Computed values

* aqueous conversion of [Hg(C3H2O4)(OH)(H2O)2]⁻ (seesaw, singlet, ligand bound by 1 carboxyl O) to [Hg(C3H3O4)(OH)2]⁻ (T-shaped, singlet, ligand bound by 1 carboxyl O, protonated at carboxyl O), balanced by liquid water; ligand, in any protonation state: malonate: ωB97M-V/SMD//B3LYP-D4 with 12 explicit outer waters and a learned potential's vibrations (remark: not checked against measurements; unsure by about 10 kJ/mol; a structure keeps a stray imaginary mode) standard Gibbs free energy change at 25 °C 7.0 kJ/mol
* cubic zinc monosulfide, interstitial H atom, net spin 1 μB at charge 0 and 0 μB at charge -1: DD-r2SCAN (remark: one charge is never the lowest (negative U)) mass-weighted structural difference ΔQ = (Σ m$_{i}$ ΔR_i²)^½ between charge states 0 and -1 5.98 amu^½ Å, maximum atomic displacement between charge states 0 and -1 0.46 Å
* amorphous indium gallium zinc oxide with an atomic ratio of In:Ga:Zn = 3:2:1, O atom (bonded to 2 In, 1 Ga and 1 Zn; 2.56 Å from the defect) at an O vacancy (charge +2; the missing O was bonded to 2 In and 1 Ga; nearest metals Ga at 2.3 Å, In at 2.5 Å, In at 2.6 Å, Zn at 2.9 Å and In at 3.1 Å): LAK on r2SCAN geometries (remark: such values missed their lab check; a learned potential made the glass) ¹⁷O NMR quadrupolar coupling parameter C_Q -1.62 MHz
* bare Mo(110), N atom (bonded to 2 C and Ta, and to Mo of the surface; one of 2 alike) of intact adsorbed Ta(NtBu)(NEt2)3, coverage 0.65 per nm²: r2SCAN ΔSCF on r2SCAN+rVV10 geometries (remark: its lab check passed, but had no case like this) N 1s core-level binding energy (CLBE, Fermi-level reference, aligned to one measured peak) 398.21 eV
* gallium mononitride, Mn–Cd complex (Mn$_\text{Ga}$–Cd$_\text{Ga}$), charge 0, spin 3/2, about Cs symmetry, nucleus: Ga with 4 N at 1.94 to 1.95 Å, 3.22 Å from the atom with the most spin, mean of 2 alike: PBEsol on HSE06 geometries (remark: the isotropic part lacks core polarization) gallium-69 contact hyperfine constant 26.4 MHz, ⁶⁹Ga anisotropic hyperfine parameter b (A∥ = a + 2b) 1.97 MHz
* monoclinic hafnium(IV) oxide in P2$_{1}$/c, #14, W–Sc complex (W$_\text{Hf}$–Sc$_\text{Hf}$), charge +1, atom: O with 1 W at 1.86 Å, 1 Hf at 2.18 Å and 1 Sc at 2.30 Å, 1.9 Å from the defect: DFT-r2SCAN ground-state q$_{Bader}$(O) -1.14 e, Bader charge difference Δq of O (defective minus pristine crystal) 0.15 e
* MgO in Fm-3m, Mn on Mg's site, charge +1, spin 2, about D4h symmetry, nucleus: Mg with 6 O at 2.07 to 2.11 Å, 4.24 Å from the atom with the most spin, mean of 2 alike: PBEsol on HSE06 geometries C$_{Q}$(²⁵Mg) -1.73 MHz, local spin population from Voronoi analysis 0.007 electrons
* a-In-Zn-O (cation ratio In:Zn = 1:2), In atom (with a share of the trapped electrons; neighbours O at 2.11, 2.21 and 2.22 Å; nearest metal Zn at 2.61 Å; 2.76 Å from the defect) at interstitial H (charge -1; as a hydroxyl; nearest metals In at 2.5 Å, In at 2.6 Å, In at 2.8 Å, In at 2.9 Å and In at 3.3 Å): DFT-r2SCAN (remark: such values missed their lab check, which had only other elements; a learned potential made the glass; metals trap two of the electrons, and in HSE06 such forms are almost never as stable as charge +1; includes a lasting rearrangement of the glass) C_Q (e²qQ/h) of ¹¹⁵In -426 MHz, electric field gradient asymmetry parameter 0.37
* bare rutile SnO2(110), ordered monolayer of the carboxylic acid C13H23F3O2 (R-COOH → RCOO* + H*, R = 12,12,12-trifluorododecyl, H* on a surface anion): r2SCAN+rVV10 on rev-vdW-DF2 geometries (remark: not checked against measurements; sensitive to the slab's thickness; a small difference, which magnifies errors; at one density or more, not every molecule is bonded to the surface; at one density or more, protons moved, so the layer isn't quite the equation's product) energy change per molecule added on taking the packing density from 3.11 to 4.66 per nm² (negative if energy is released) -1.9 eV
* amorphous Ga-Zn oxide (Ga:Zn = 1:2), O atom (bonded to 1 Ga and 3 Zn; 2.98 Å from the defect) at an O vacancy holding two H (charge 0; as two H on metals; the missing O was bonded to 2 Ga and 1 Zn; nearest metals Zn at 1.7 Å, Ga at 2.3 Å, Ga at 2.3 Å, Zn at 3.4 Å and Ga at 3.4 Å): DFT-r2SCAN (remark: such values missed their lab check; a learned potential made the glass) ¹⁷O NMR quadrupolar coupling parameter C_Q 2.60 MHz, electric field gradient asymmetry parameter 0.29
* HfZrO4 in Pc, N on O's site next to Ti on Hf's site, polar orthorhombic phase, Hf and Zr in alternate (001) planes, charge +1, on the O site with 2 Hf at 2.04 to 2.14 Å and 1 Zr at 2.17 Å, atom: N with 1 O at 1.51 Å, 1 Ti at 2.09 Å, 1 Hf at 2.18 Å and 1 Zr at 2.32 Å, part of the defect: HSE06 ΔSCF on r2SCAN geometries (remark: such values missed their lab check) N 1s core-level shift with respect to N_O in the -1 charge state 2.81 eV
* indium gallium zinc oxide in P2/m, #10, Li–Li complex (Li$_\text{Zn}$–Li$_\text{Zn}$), Ga and Zn ordered in rows, charge -1, spin 1/2, about Cs symmetry, nucleus: Zn with 4 O at 1.96 to 2.03 Å, 4.11 Å from the atom with the most spin, mean of 2 alike: r2SCAN on HSE06 geometries ⁶⁷Zn electric quadrupole coupling e²qQ/h -7.75 MHz, local spin population from Voronoi analysis 0.002 electrons